Computed values

Formula & Case & Theory & Remark & Quadrupole coupling C_Q of ⁷¹Ga [MHz] \\
\hline
amorphous InGaZnO4 of low density (5.24 g/cm³) & Ga atom (bonded to 4 O; 3.30 Å from the defect) at interstitial H (charge +1; as a hydroxyl; nearest metals Zn at 2.5 Å, Zn at 2.5 Å, In at 2.8 Å, In at 2.8 Å and Ga at 2.9 Å) & LAK on r2SCAN geometries & such values missed their lab check; a learned potential made the glass; includes a lasting rearrangement of the glass & 17.2 \\